Computed values

cubic antiperovskite Mg3SbN / r²SCAN+rVV10 / net moment 0.00 μB/atom
AgSb7Te16F48 (P1, no. 1) / r²SCAN+rVV10 / net moment 0.00 μB/atom
CaHg2Se2S (Cmc2_1, no. 36) / r²SCAN+rVV10 / net moment 0.00 μB/atom
CaTaRh2 (P4/mmm, no. 123) / r²SCAN / net moment 0.00 μB/atom
Sr4CoTaO8 (Cmmm, no. 65) / r²SCAN+U / net moment 0.00 μB/atom
Hf2Ag (I4/mmm, no. 139) / r²SCAN / net moment 0.00 μB/atom
Sn8Ge15RuO48 (P1, no. 1) / r²SCAN / net moment 0.03 μB/atom
Ni7Ru (Fm-3m) / r²SCAN / net moment 0.90 μB/atom
SrMn2As2 (I4/mmm, no. 139) / r²SCAN / net moment 0.00 μB/atom
Y2Rh3Al (R-3m, no. 166) / r²SCAN+rVV10 / net moment 0.00 μB/atom
Na3AlP2 (Ibam) / HSE / net moment 0.00 μB/atom
ScNiSn (P-62m, no. 189) / r²SCAN+rVV10 / net moment 0.00 μB/atom
ordered Mg3Ga0.125Al1.875N4 (P1, no. 1) / r²SCANh / net moment 0.00 μB/atom
Sc2NbNi9 (P4/mmm, no. 123) / r²SCAN (remark: the magnetic order is undecided) / net moment 0.02 μB/atom
SrZn15Si8O32 (P1, no. 1) / r²SCANh / net moment 0.00 μB/atom
Tl2Cu2SnS4 (Ibam, no. 72) / GGA-PBEsol / net moment 0.00 μB/atom
RbY3O5 (Pnma, no. 62) / r²SCAN / net moment 0.00 μB/atom
α-Zr2N2S / r²SCAN / net moment 0.00 μB/atom
Y4Zr3O12 (P-1, no. 2) / r²SCAN+rVV10 / net moment 0.00 μB/atom
Cu16Zn7CrSn8S32 (C2, no. 5) / r²SCAN (remark: the magnetic order is undecided) / net moment 0.06 μB/atom
Ra3Ta4O12 (Im-3m, no. 229) / r²SCAN / net moment 0.00 μB/atom
BaSnS3 (P2_12_12_1, no. 19) / HSE / net moment 0.00 μB/atom
ordered Sr0.8Ca0.2Cl2 (R-3m, no. 166) / HSE / net moment 0.00 μB/atom
stannite Cu2ZnGeTe4 / r²SCAN / net moment 0.00 μB/atom